{"formula": "Ga3AlCdMgO8", "sg": "R3m", "xc": "LDA", "remark": "doubtful", "hole effective mass (harmonic mean over directions) [m0]": 1.135}
{"formula": "TlO4Cl", "sg": "F-43m", "case": "-1.5% biaxial strain in the (001) plane", "xc": "GGA-PBE", "remark": "doubtful", "hole effective mass (harmonic mean over directions) [m0]": 3.373}
{"formula": "WSnO5", "sg": "I4mm", "xc": "GGA-PBE", "remark": "doubtful", "hole effective mass (harmonic mean over directions) [m0]": 1.564}
{"formula": "SiO2 (silicon dioxide)", "sg": "Cc", "case": "-4.5% uniaxial strain along [100]", "xc": "PBE+D3", "remark": "doubtful", "hole effective mass (harmonic mean over directions) [m0]": 3.443}